Ba₂TaO₄ (I4/mmm); r²SCAN; formation energy -3.05 eV per atom
monazite-type SrSeO₄, (001) facet, 10.4 Å thin film; HSE12s; ionization energy 8.99 eV